Simulation summary

crystal & space group & method & result \\
\hline
CoPO3F·3H2O & P-1 & r2SCAN+U+rVV10 shifted to the HSE06 gap & lowest photon energy with direct absorption coefficient α_dir ≥ 1 μm⁻¹ 5.77 eV; theoretical offset of the absorption onset above the band gap 1.11 eV; lowest photon energy with direct absorption coefficient α_dir ≥ 10 μm⁻¹ 7.16 eV; α_dir(589 nm) 0.00 per μm; ideal solar cell efficiency for a 0.5 μm thick absorber with direct absorption only 0.0 % \\
CsWSbO₆ & Ima2 & r2SCAN & electron density-of-states effective mass 1.9 m0; effective conduction band density of states (300 K) 6.5e+19 cm⁻³; energy of the next conduction band above the lowest one 0.51 eV; hole effective mass m_h* 3.7 m0; valence-band density-of-states effective mass 6.1 m0; effective density of states in the valence band at 300 K 3.8e+20 cm⁻³ \\
MgAuZnGa & R3m & r2SCAN & plasma frequency ω_p 7.38 eV; rms electron group velocity at E_F 11.9 ×10⁵ m/s; product of resistivity and mean free path 11.3 ×10⁻¹⁶ Ω m²; lowest plasma frequency ω_p 6.00 eV; maximum plasma frequency 7.98 eV; ρλ product along the best axis 9.77 ×10⁻¹⁶ Ω m² \\
Rb₂NiBr₄Cl₂ & I4/mmm & r2SCAN+U+rVV10 & average Bader volume of Rb 26.1 Å3; average Bader volume of Ni 9.6 Å3; average Bader volume of Br 32.3 Å3; average Bader volume of Cl 28.8 Å3 \\
CaMoSbO₆ & C2/c & r2SCAN+U & total magnetic moment per atom 0.00 Bohr magnetons per atom \\
C₁₄H₁₅NO₆ & P1̄ & r2SCAN+rVV10 & carbon 2p occupation number per atom 2.7; barycentre of the filled part of the C 2p band referenced to the valence band edge E_v -4.46 eV; hydrogen 1s occupation number per atom 0.7; barycentre of the filled part of the H 1s band referenced to the valence band edge E_v -4.71 eV; oxygen 2p occupation number per atom 4.4; barycentre of the filled part of the O 2p band referenced to the valence band edge E_v -3.38 eV \\
YCu2F8 & I422 & r2SCAN & width of the photon-energy range with hyperbolic dispersion 0.34 eV; mean imaginary dielectric constant ε₂ due to interband transitions at wavelengths of 800 to 2500 nm 0.14 \\
CsAgInF₆ & Imma & r2SCAN & indium 5p occupation number per atom 0.5; barycentre of the filled part of the In 5p band referenced to the valence band edge E_v -4.02 eV; fluorine 2p occupation number per atom 5.6; barycentre of the filled part of the F 2p band referenced to the valence band edge E_v -3.01 eV \\